DFT results

PBEsol gives a (100)-oriented Fe2Zr2CSi2 surface (space group C2/m) (thickness t = 4.0 Å) a DOS within ~0.2 eV of EF of 0.885 states/eV per atom. r²SCAN+SOC predicts that a (100)-oriented YZn2Ga2 surface (space group P4/nmm) (thickness t = 6.1 Å) (remark: doubtful: the cells may differ in a second way, such as a distortion that only some of them made, so their differences needn't come from the stated change) has a DOS within ~0.2 eV of EF of 0.302 states/eV per atom.